Crystal & Case & Theory & Remark & Harmonic wavenumber [cm-1] & Harmonic wavenumber with D in place of H [cm-1] \\
\hline
α-cristobalite SiO2(101) surface with 4.9 single silanol groups per nm² & band of the Si-O stretch of O bonded to Hf and Si (mixed with the Hf-O stretch of O bonded to Hf and Si; one mode per cell) at the reacting site after the step O-HfBr3* + H2S → O-HfBr2(SH)* + HBr (earlier: HfBr4 binds at O-H and loses Br as HBr), 1.6 nm² per periodic cell & r2SCAN+rVV10 & such values missed their lab check in r2SCAN+rVV10; the product may have lower forms & 1028 & 1030 \\